With r2SCAN+rVV10, we obtain for Ba3SrCu2Sc2O6Te2 [P4mm] a mass density of 6.05 g/cm3, an energy above the convex hull of competing phases of 31 meV atom⁻¹ and an E$_{coh}$ per atom of 5.61 eV atom⁻¹. With DFT-HSE06, we obtain for Tl2ZrO3 [Pnma] a calculated smallest direct gap of 2.71 eV and a calculated fundamental gap including spin–orbit effects of 2.63 eV. With DFT-HSE06, we obtain for tungsten hexaazide (W(N$_{3}$)$_{6}$) [P-3] a calculated smallest direct gap of 2.73 eV. With DFT-r2SCAN, we obtain for Sr2CdIrO6 [P21/c] a mass density of 7.05 g/cm3, an energy above the convex hull of competing phases of -29 meV atom⁻¹ and an E$_{coh}$ per atom of 4.80 eV atom⁻¹.